Simulation summary

diamond cubic Si in Fd-3m, Au on Si's site next to Sb on Si's site, charge +1, spin 1/2, about Cs symmetry, nucleus: Si with 4 Si at 2.34 to 2.36 Å, 3.75 Å from the atom with the most spin / PBEsol on HSE06 geometries (remark: the ground state is unsure) / net spin within the atom's Voronoi cell: 0.026 electrons
4H-SiC in P63mc, Ti on Si's site next to interstitial H, 4H polytype, charge 0, spin 1/2, on the quasi-cubic site of Si, about Cs symmetry, nucleus: Si with 4 C at 1.84 to 1.93 Å, 2.83 Å from the atom with the most spin / HSE06 (remark: this charge is never the stable one) / net spin within the atom's Voronoi cell: 0.015 electrons / atomic s spin population ρ_s (PAW sphere): 0.005 electrons / integrated d spin density inside the atomic PAW sphere: 0.006 electrons
monoclinic HfO₂ in P2₁/c, monoclinic, C_O–Ca_Hf, charge 0, spin 1, on the O site with 3 Hf at a mean 2.08 Å, about C1 symmetry, nucleus: Hf with 6 O at 2.10 to 2.17 Å and 1 C at 2.34 Å, 2.34 Å from the atom with the most spin / PBEsol on HSE06 geometries / net spin within the atom's Voronoi cell: 0.090 electrons
HfZrO₄ in Pc, monoclinic, W_Hf–v_O, polar orthorhombic phase, Hf and Zr in alternate (001) planes, charge +1, spin 1/2, on the O site with 2 Hf and 2 Zr at a mean 2.19 Å, about C1 symmetry, nucleus: Zr with 7 O at 2.02 to 2.27 Å, 3.44 Å from the atom with the most spin / DD-PBE0 on HSE06 geometries / net spin within the atom's Voronoi cell: 0.007 electrons